Calculated properties

- C10H18Br2N4S2Sn (space group P-1), 2 GPa: rVV10 (remark: without LO-TO splitting) maximum zone-center phonon frequency (no LO-TO splitting) 3300 1/cm
- YRu2Zn3 (space group P6/mmm): PBEsol density of states within about 0.2 eV of the Fermi energy 0.714 states/eV per atom, VRH shear modulus G 50.74 GPa, polycrystalline Young's modulus (Hill) 135.9 GPa, single-crystal elastic constant C11 184.1 GPa, single-crystal elastic constant C12 115.8 GPa, single-crystal elastic constant C13 100.4 GPa
- Ba3RuS6 (space group R-3c): r2SCAN-L (remark: doubtful: it includes the strain energy of another functional's geometry) formation energy per atom -1.4 eV/atom
- Mo2STe3 (space group P3m1), ordered, space group P3m1, 22% unlike pairs: rev-vdW-DF2 calculated E_gap 0.2 eV
- Pb2Mg6Se4Te3S (space group Fmm2): HSE06 crystallographic density D_x 4.280 g/cc, ⟨d_NN⟩ 2.647 angstrom, lattice parameter along the a axis 8.754 angstrom, lattice constant b 8.878 angstrom, c 25.78 angstrom, avg. NN distance at the Mg site (4 neighbors) 2.667 angstrom
- In8As3Sb5 (space group C222), uniaxial strain ε = -0.8% along [100]: PBEsol (remark: doubtful) E(ε) − E(0) 0.476 meV/atom
- PtRu8 (space group I4/mmm), with the lattice vectors of PtNi8: r2SCAN density of states within about 0.2 eV of the Fermi energy 0.759 states/eV per atom
- BaPbZr2O6 (space group Pmm2): SevenNet-l3i5 (machine-learned potential) softest optical mode frequency at q = 0 (negative if unstable) 47.90 1/cm